At the r2SCAN meta-GGA level, CsNaGeSi5As6 [P21/m] shows a net moment of 0.00 μB/atom.